## Mo (molybdenum) in #229, (112)[-1-11] shear at a constant hydrostatic pressure of 8 GPa, other stress components relaxed, stress and strain relative to the hydrostatic state
r²SCAN results
remark: not checked against measurements
ideal shear strength (first maximum of the true stress): 17.7 GPa
engineering shear strain at peak shear stress: 17.5 %

## polar orthorhombic hafnium dioxide in #29, oxygen-site fluorine (F_{O}), charge 0, spin 1/2, on the O site with 3 Hf at a mean 2.10 Å, about C1 symmetry, nucleus: Hf with 6 O at 2.06 to 2.38 Å and 1 F at 2.19 Å, with the most spin
DD-PBE0 on HSE06 geometries results
remark: this charge is never the stable one; the electron may be partly the host's own
Voronoi spin population of the atom: 0.271 electrons

## amorphous In-Zn oxide (In:Zn = 1:2), In atom (neighbours O at 2.12, 2.14, 2.18, 2.23, 2.31 and 2.32 Å; nearest metal Zn at 3.00 Å; 4.84 Å from the defect) at an O vacancy (charge +1; the missing O was bonded to 2 In and 2 Zn; nearest metals In at 2.0 Å, Zn at 2.3 Å, Zn at 2.5 Å, In at 2.7 Å and Zn at 3.2 Å)
HSE06 on r²SCAN geometries results
remark: not checked against measurements; a learned potential made the glass; it may ionize in a larger cell; this method's Ga and In couplings were 30 to 70% too small in two measured radicals; the isotropic part lacks core polarization; this form is never the stable one in HSE06
isotropic hyperfine constant A_iso of ¹¹⁵In: 69.9 MHz
¹¹⁵In hyperfine interaction along the principal axis of weakest coupling: 68.7 MHz
principal hyperfine parameter A_ii of ¹¹⁵In (second largest in magnitude): 68.9 MHz
largest-magnitude principal value of the ¹¹⁵In hyperfine tensor: 72.1 MHz

## amorphous SiO₂ with a surface OH density of 4.1 nm⁻², N atom (in a molecule with no bond to the surface; bonded to 2 C and Si; accepting an H bond from O) of intact adsorbed trimethyl(pyrrolidino)silane, areal coverage of 0.69 per square nanometer
PBEsol ΔSCF on r²SCAN+rVV10 geometries results
remark: its lab check passed, but had no case like this; one small patch, and a learned potential made the glass; the surface is metastable, as it has a lower form; at best metastable, as a reacted form is lower
nitrogen 1s ionisation energy referred to the adsorbate-free surface's vacuum level after calibration against a single measured line: 404.37 eV

## low-density a-InGaZnO₄ model with ρ = 4.75 g·cm⁻³, In atom (with a share of the trapped electrons; neighbours O at 2.14, 2.19, 2.19 and 2.36 Å; nearest metal Ga at 2.74 Å; 3.66 Å from the defect) at interstitial H (charge -1; as a hydroxyl; nearest metals In at 2.7 Å, In at 2.8 Å, In at 2.8 Å, Ga at 2.8 Å and Ga at 2.9 Å)
LAK on r²SCAN geometries results
remark: such values missed their lab check, which had only other elements; a learned potential made the glass; it may ionize in a larger cell; metals trap two of the electrons, and in HSE06 such forms are almost never as stable as charge +1; includes a lasting rearrangement of the glass
¹¹⁵In quadrupole coupling C_Q (eQV_zz/h): -197 MHz
quadrupole asymmetry parameter η: 0.49

## HfO₂ on In₃GaZn₂O₈ (both amorphous), Ga atom (bonded to 4 O at 1.84 to 1.88 Å; 6.5 Å into the amorphous In3GaZn2O8 from the interface) in a stack
r²SCAN ΔSCF on HSE06 geometries results
remark: atoms' shifts narrowly missed their lab check; one small model of the interface
Ga 2p binding energy shift relative to the average inside the amorphous In₃GaZn₂O₈: 0.02 eV

## gaseous BH2(NH2), name: aminoborane
ωB97X-D3(BJ) results
ZPE: 1.312 eV
lowest vibrational frequency in the harmonic approximation: 622 1/cm
maximum harmonic wavenumber ν̃_max: 3716 1/cm

## H-terminated Si₀.₅Ge₀.₅(100)-(2×1) (one H per dimer atom), C atom (in C3H7O; bonded to H, O and 2 C) of reacted acetone (turned into C3H7O (with H from the slab, on Si)), areal coverage of 0.82 per square nanometer
r²SCAN+rVV10 results
remark: one random arrangement of the alloy; other products may be lower
bond distance R(C–H): 1.10 Å
bond distance R(C–O): 1.45 Å
C-C bond distance: 1.51 Å
height h above the top non-H atom of the adsorbate-free slab: 1.9 Å

## clean (110) surface of tungsten, tetrakis(dimethylamido)hafnium adsorbed on a full inhibitor layer of (diethylamino)trimethylsilane (bound by SiMe3(NEt2) → SiC7H18N* + ½ H2; 2.0 per nm²), supercell area of 1.48 nm²
optB88-vdW//r²SCAN+rVV10 results
remark: not checked against measurements; its electronic state is in doubt
adsorption energy of the intact molecule, negative when bound: -1.03 eV

## alpha-aluminium oxide in #167, oxygen-site fluorine complexed with aluminum-site gallium (F_{O}–Ga_{Al}), charge -1, atom: Ga with 5 O at 2.02 to 2.49 Å and 1 F at 2.31 Å, part of the defect
PBEsol ΔSCF on r²SCAN geometries results
remark: such values missed their lab check, which had only other elements
Ga 2p core-level binding energy shift relative to substitutional Ga on the Al site in charge state 0: -2.30 eV

## AlN (aluminium nitride), interstitial hydrogen complexed with interstitial hydrogen (Hᵢ–Hᵢ), charge 0, atom: Al with 1 H at 1.85 Å and 4 N at 1.88 to 1.93 Å, 1.8 Å from the defect
PBEsol ΔSCF on r²SCAN geometries results
remark: such values missed their lab check, which had only other elements
Al 2p core-level shift (CLS) referenced to the ideal bulk crystal: 0.16 eV

## polar Pca2₁ phase of HfO₂ with 6.25 cat.% Gd and F on 3.12% of anion sites, fully relaxed (zero stress), one Hf₃₀Gd₂O₆₂F₂ SQS realization, single ferroelectric domain, Voigt axes 1 ∥ long lattice vector and 3 ∥ P counted from fluorite
HSE06 results
remark: not checked against measurements
piezoelectric stress coefficient e33: -1.25 C/m²
piezoelectric stress coefficient e31: -1.84 C/m²
piezoelectric stress coefficient e32: -1.33 C/m²
piezoelectric stress coefficient e15: -0.31 C/m²
piezoelectric stress coefficient e24: 0.55 C/m²

## reaction cyclo[CH2CHCHCHCHCH]* → C6H6* + H* on Mo/N-terminated β-Mo2N(001)
rev-vdW-DF2 results
C–H distance in the transition state, breaking bond: 1.47 Å
absolute value of the transition-state imaginary frequency, frozen slab: 811 1/cm
Bader charge on the adsorbate in the transition state (net): -0.98 e
ΔE_ZPE‡ for the forward reaction: -0.13 eV

## amorphous Ta₂O₅ with a surface OH density of 4.7 nm⁻², surface O atom (bonded to Ta, and to Al of the adsorbate; 1.2 Å below the adsorbate-free surface's top heavy atom) beside the adsorbed product of the step O-H* + AlMe3 → O-AlMe2* + CH4, areal coverage of 0.79 per square nanometer
r²SCAN on r²SCAN+rVV10 geometries results
remark: one small patch, and a learned potential made the glass; the surface is metastable, as it has a lower form; the product may have lower forms
Q_Bader of O (ground state): -1.27 e
final-state Bader charge of O, including the core-hole charge: -0.76 e

## In-Ga-Zn oxide (amorphous, 1:3:2 metal atomic ratio), O atom (bonded to 3 Ga and 1 Zn at 1.90 to 2.04 Å), no defects, quench #1
HSE06 on r²SCAN geometries results
remark: such values missed their lab check; a learned potential made the glass
NQCC C_Q for ¹⁷O: -1.08 MHz

## the reaction CuCl* → Cu* + Cl* on Al-terminated θ-CuAl2(001) precovered with 2.7 Al per nm², 1.46 nm² cell
harmonic transition-state theory on r²SCAN+rVV10//rev-vdW-DF2 results
remark: the same calculation in rev-vdW-DF2 missed its lab check on clean surfaces' barriers; the surface itself rearranges; an adsorbed state may be short-lived; the saddle has no imaginary mode on a rigid slab
log₁₀ of the forward rate constant k_f (s⁻¹) at 200 °C: 11.6
log₁₀ of the forward rate constant k_f (s⁻¹) at 300 °C: 11.7
log₁₀ of the forward rate constant k_f (s⁻¹) at 400 °C: 11.8